| crystal | case | method | remark | binding energy offset of the hafnium 4f7/2 photoemission peak from the substrate's own peak [eV] |
|---|---|---|---|---|
| clean (001)-oriented monoclinic HfO2 surface | surface Hf atom (bonded to 6 O, and to F of the adsorbate; 1.1 Å below the adsorbate-free surface's top heavy atom) beside reacted MoF6 (split into F4Mo (on Hf and O) and 2 × F (on Hf)), adsorption density 0.95 nm⁻² | PBEsol ΔSCF on r2SCAN+rVV10 geometries | its lab check passed, but had no case like this; the surface is metastable, as it has a lower form; other products may be lower; less sure for a transition metal in a compound | 0.00 |